Calculated properties

With PBEsol, we obtain for Li substituting for Mg (site 2 of 3) in Ba2Mg4InGa3 [P-4m2] (1 in 16) a N(E) within ~0.4 eV of E_F of 0.664 states/eV per atom.

Calculations on a Mn dopant on a Mg site in MgTiFe₄ [F-43m] (1 in 4) with PBEsol (remark: doubtful) yield a N(E) within ~0.4 eV of E_F of 0.839 states/eV per atom, a spin polarisation of the electronic states near the Fermi level of 6.72 %, a total spin magnetic moment of the cell of 25.46 μB and a maximum spin magnetic moment on a single atom of 3.261 μB.

With HSE06, we obtain for a neutral Mo-on-Te antisite (site 1 of 2) in ZrMo₃S₆Te₂ [P3m1] (36-atom cell) a N(E) within ~0.4 eV of E_F of 0.229 states/eV per atom.

With PBEsol, we obtain for an O dopant on a N site (site 2 of 5) in Hf₃Ti₄C₂N₅ [R3m] (6.67% O) a N(E) within ~0.4 eV of E_F of 0.321 states/eV per atom.

Calculations on a neutral Ge-on-Sn antisite in Sn2SiGe3 [I-4m2] (30-atom cell) with rev-vdW-DF2 yield a N(E) within ~0.4 eV of E_F of 0.069 states/eV per atom.

With PBEsol, we obtain for IrZn₁₅ [P-6m2] a N(E) within ~0.4 eV of E_F of 0.233 states/eV per atom.

Calculations on Mo₃Al₈ [C2/m] with rev-vdW-DF2 (remark: doubtful: the average over energy may be far from the value at the Fermi level itself, and can even change the other way) yield a N(E) within ~0.4 eV of E_F of 0.197 states/eV per atom.

Calculations on L12 AgCu₃ [Pm-3m] with WC yield a N(E) within ~0.4 eV of E_F of 0.309 states/eV per atom.

With HSE06, we obtain for a Sb dopant on a Sn site (next to 1 Ge and 3 Sn) in SnGe₂ [Cm] (1 in 12) a N(E) within ~0.4 eV of E_F of 0.172 states/eV per atom.

Calculations on a neutral vacancy on the Sc sublattice (14-fold site) in Sc₃PdAg₂ [P4/mmm] (24-atom cell) with optB88-vdW yield a N(E) within ~0.4 eV of E_F of 0.963 states/eV per atom.

With PBEsol, we obtain for a Cu dopant on a Rh site in MgRhPtAl [F-43m] (1 in 8) a N(E) within ~0.4 eV of E_F of 0.392 states/eV per atom.

With HSE06, we obtain for a neutral C interstitial in ScPd2In7 [I4/mmm] (30-atom cell) a N(E) within ~0.4 eV of E_F of 0.297 states/eV per atom.